First-principles data

optB88-vdW//rev-vdW-DF2 run on elementary step CH3C(CH)O* + O* → CH3C(C)O* + OH* on Pt(111) (remark: the same calculation in rev-vdW-DF2 missed its lab check; a lower path, on which other bonds change too, may exist) finished: activation barrier from the separately adsorbed reactants = 1.45 eV
r2SCAN+rVV10//rev-vdW-DF2 run on Rh(cod)(a) + O(a) → Rh(cyclo[CCH2CH2CHCHCH2CH2CH])(a) + OH(a) on the Rh(100) facet, cod: 1,5-cyclooctadiene (remark: the same calculation in rev-vdW-DF2 missed its lab check) finished: activation barrier from the separately adsorbed reactants = 0.77 eV